Simulation summary

We ran r2SCAN+rVV10 on CsRbAgBi (Ama2) and found that its energy separation ΔE to the next valence band is 0.00 eV.

We ran r²SCAN on Zr4C3P (P63/mmc) and found that its optical absorption per unit volume of a small spherical particle in water between 400 and 700 nm is 14 μm²/μm³ and its optical absorption per unit volume of a small spherical particle in water between 700 and 1350 nm is 5.8 μm²/μm³.

When LiTl2SrBr5 (Cmc21) is calculated with r2SCAN shifted to the HSE06 gap + SOC, the threshold energy for direct absorption of 1 per micrometer is 3.60 eV, the calculated E_onset − E_g is 0.10 eV, the threshold energy for direct absorption of 10 per micrometer is 4.02 eV, the direct contribution to the absorption coefficient at 589 nm is 0.00 per μm and the ideal solar cell efficiency for a 0.5 μm thick absorber with direct absorption only is 0.9 %.

When Ti5CrRh4 (P4/mmm) is calculated with r²SCAN, the crystal density is 8.02 g/cm^3.

When KNp2Se6 (Immm) is calculated with r2SCAN+rVV10, the perceptual lightness L* is 55, the colour parameter a* is -1, the CIE b* is -3 and the CIE 1976 a,b chroma is 3.

When YMg3Ag2 (P63/mmc) is calculated with r²SCAN, the 4d orbital population per Y atom (occupied states) is 2.5, the band center ε_4d − E_F of occupied Y states is -1.55 eV, the 4d orbital population per Ag atom (occupied states) is 9.8 and the band center ε_4d − E_F of occupied Ag states is -5.22 eV.

When PtP2O7 (P21/c) is calculated with HSE, the calculated band-gap energy is 3.4 eV.

When LaSc3Te6 (P21/m) is calculated with r2SCAN shifted to the HSE06 gap + SOC, the long-wavelength index of refraction is 3.54, the ε_∞ is 12.5, the refractive index at 589 nm is 4.01, the long-wavelength refractive-index anisotropy is 0.130, the Δn at 589 nm is 0.274 and the threshold energy for direct absorption of 1 per micrometer is 0.42 eV.